[r2SCAN on HSE06 geometries] β-gallium(III) oxide, Vac_O-Ca_Ga pair, q = 0, S = 1/2, O site (3 Ga neighbors, d_avg = 1.91 Å) and Ga site (6 O neighbors, d_avg = 2.00 Å), point group ~C1 (remark: this charge is never the stable one): net spin on all the Ca atoms = 0.09 electrons, net spin on all the Ga atoms = 0.57 electrons, net spin on all the O atoms = 0.35 electrons
[r2SCAN on HSE06 geometries] gallium(III) nitride (GaN), Ca_Ga center, 0 charge state, S = 1/2, symmetry close to Cs: net spin on all the Ca atoms = 0.04 electrons, net spin on all the Ga atoms = -0.03 electrons, net spin on all the N atoms = 0.99 electrons